Calculated properties

Calculations on tetragonal Pt8Sn in I4/mmm, tetragonal with PBEsol yield a volume of 15 Å³ per atom. With r²SCAN0, we obtain for monoclinic Li2CaBr4 in C2/m, monoclinic a calculated widest gap near the Fermi level of 7.036 eV and a calculated gap between filled and empty levels of 7.036 eV. With SevenNet-0 (machine-learned potential), we obtain for hexagonal yttrium fluoroselenide (YSeF) in P-6m2, hexagonal a shear modulus (Hill average) of 30.55 GPa, a Young's modulus (Hill average) of 81.23 GPa, an elastic constant C11 of 135.5 GPa, an elastic constant C12 of 86.05 GPa, an elastic constant C13 of 40.03 GPa and an elastic constant C33 of 121.9 GPa. Calculations on hexagonal Co3NiCu2 in P-6m2, hexagonal with HSE06 yield a largest spin moment on one atom of 2.092 μB. Calculations on monoclinic V2Ti2O7 in C2/m, monoclinic with PBEsol yield a lowest optical phonon at the zone centre (negative if imaginary) of 80.94 cm⁻¹. With MACE-MPA-0 (machine-learned potential), we obtain for the Ca_Pd defect (site 2 of 3) in tetragonal palladium(II) selenide (PdSe) in P4_2/m, tetragonal (1 of 16 replaced) a substitution energy of -2.2 eV. Calculations on the (010) surface of InAl3Sb4 in Cm (11.1 Å film) with HSE06 yield a calculated smallest direct gap of 1.478 eV. With vdW-DF3-opt1, we obtain for the Sn_Al defect in cubic ScAgZnAl in F-43m, cubic (1 of 8 replaced) a density of states within about 0.4 eV of the Fermi level of 0.345 states/eV per atom. With HSE06, we obtain for a neutral Ga vacancy (site 5 of 7) in Ga7P2As5 in Cm (28-atom cell, from the pure elements) (remark: doubtful: it includes the strain energy of another functional's geometry) a formation energy of 4.3 eV. With PBEsol, we obtain for the Cr_Mo defect in monoclinic Sr2MoO5 in C2/m, monoclinic (1 of 4 replaced) a calculated widest gap near the Fermi level of 1.470 eV and a calculated gap between filled and empty levels of 1.470 eV. With HSE06, we obtain for the (010) facet of orthorhombic FeIrB in Fdd2, orthorhombic (thickness t = 9.7 Å) a density of states within about 0.2 eV of the Fermi level of 0.231 states/eV per atom, a spin polarisation near the Fermi level of -24.88 % and a largest spin moment on one atom of 3.313 μB. Calculations on Cl substituting for B in PtB in R-3m (1 in 14) with r2SCAN yield a density of states within about 0.4 eV of the Fermi level of 0.248 states/eV per atom.